Computed values

HZO (HfZrO4) (space group #115) / HSE06 / calculated smallest direct gap 6.04 eV / bandgap calculated with spin–orbit coupling (SOC) 5.96 eV / calculated SOC-corrected minimum direct gap 6.04 eV
Li4NiV3(PO4)4 (space group Pm) / r2SCAN+U / calculated smallest direct gap 1.41 eV
CsSnSe3 (space group #2) / GW (G₀W₀@r2SCAN) / calculated smallest direct gap 2.52 eV / quasiparticle residue at the top of the valence band 0.75 / Z factor at the conduction band edge 0.78 / bandgap calculated with spin–orbit coupling (SOC) 2.23 eV / calculated SOC-corrected minimum direct gap 2.49 eV
(N2H5)(BF4) (space group #15) / HSE06 / calculated smallest direct gap 8.33 eV / bandgap calculated with spin–orbit coupling (SOC) 8.29 eV
AgBi3O4Cl2 (space group #38) / HSE06 / calculated smallest direct gap 3.11 eV / bandgap calculated with spin–orbit coupling (SOC) 2.83 eV / calculated SOC-corrected minimum direct gap 2.84 eV
Sr2HgO2At2 (space group #12) / HSE06 / calculated smallest direct gap 3.37 eV / bandgap calculated with spin–orbit coupling (SOC) 2.19 eV / calculated SOC-corrected minimum direct gap 2.61 eV
NaTlUSe3 (space group P21/m) / HSE06 / calculated smallest direct gap 1.76 eV
Ba3NpO6 (space group #12) / HSE06 / calculated smallest direct gap 4.16 eV
lakargiite (calcium zirconate) / GW (G₀W₀@r2SCAN) / calculated smallest direct gap 6.27 eV / quasiparticle residue at the top of the valence band 0.77 / Z factor at the conduction band edge 0.82 / bandgap calculated with spin–orbit coupling (SOC) 6.26 eV / calculated SOC-corrected minimum direct gap 6.26 eV
Nd(NO3)3·6H2O (space group #2) / HSE06 (remark: 4f levels left out) / calculated smallest direct gap 5.37 eV
Na2Cr3Cl8 (space group #12) / HSE06 / calculated smallest direct gap 3.28 eV
BaBeUN3 (space group #11) / HSE06 / calculated smallest direct gap 2.37 eV
K3UO4 (space group P2/c) / HSE06 / calculated smallest direct gap 3.72 eV
SrAl2O(BO3)2 (space group R32) / r²SCAN / calculated smallest direct gap 5.30 eV
KCuHg2Br6 (space group P1) / r2SCAN+rVV10 / calculated smallest direct gap 0.88 eV / bandgap calculated with spin–orbit coupling (SOC) 0.87 eV
FrAgF5 (space group #71) / HSE06 / calculated smallest direct gap 1.43 eV / bandgap calculated with spin–orbit coupling (SOC) 1.34 eV
LuTa7O19 (space group #188) / HSE06 / calculated smallest direct gap 4.87 eV / bandgap calculated with spin–orbit coupling (SOC) 4.67 eV / calculated SOC-corrected minimum direct gap 4.77 eV
C21H19N3O4 (space group #1) / HSE06 / calculated smallest direct gap 4.03 eV / bandgap calculated with spin–orbit coupling (SOC) 4.01 eV
BaBiCuSe3 (space group #11) / HSE06 / calculated smallest direct gap 1.55 eV / bandgap calculated with spin–orbit coupling (SOC) 0.91 eV / calculated SOC-corrected minimum direct gap 0.94 eV
Cs3GdV2O8 (space group #164) / HSE06 / calculated smallest direct gap 5.02 eV
C10H12N2O5S (space group #4) / HSE06 / calculated smallest direct gap 5.04 eV / bandgap calculated with spin–orbit coupling (SOC) 4.93 eV
C3H9N3O2 (space group P212121) / HSE06 / calculated smallest direct gap 6.35 eV / bandgap calculated with spin–orbit coupling (SOC) 6.35 eV
CaCuAsO4 (space group Imma) / HSE06 / calculated smallest direct gap 2.99 eV / bandgap calculated with spin–orbit coupling (SOC) 2.99 eV
Sr3EuCl8 (space group #139) / r2SCAN+rVV10 / calculated smallest direct gap 1.62 eV
Am2O2(CO3) (space group #63) / r²SCAN / calculated smallest direct gap 0.42 eV / bandgap calculated with spin–orbit coupling (SOC) 0.27 eV
CrAsS (space group #29) / HSE06 / calculated smallest direct gap 2.19 eV
C20H20CoN6O10 (space group #2) / HSE06 / calculated smallest direct gap 2.48 eV
TlCuHg2F8 (space group P-1) / HSE06 / calculated smallest direct gap 0.90 eV
BaRuF6 (space group #166) / GW (G₀W₀@r2SCAN) / calculated smallest direct gap 3.56 eV / quasiparticle residue at the top of the valence band 0.76 / Z factor at the conduction band edge 0.76
CsK2WF6 (space group #14) / HSE06 / calculated smallest direct gap 2.71 eV
C18H16O3 (space group #2) / HSE06 / calculated smallest direct gap 4.21 eV / bandgap calculated with spin–orbit coupling (SOC) 4.20 eV
Cs2Li2TiO4 (space group #2) / GW (G₀W₀@r2SCAN) / calculated smallest direct gap 6.63 eV / quasiparticle residue at the top of the valence band 0.76 / Z factor at the conduction band edge 0.84 / bandgap calculated with spin–orbit coupling (SOC) 6.51 eV / calculated SOC-corrected minimum direct gap 6.62 eV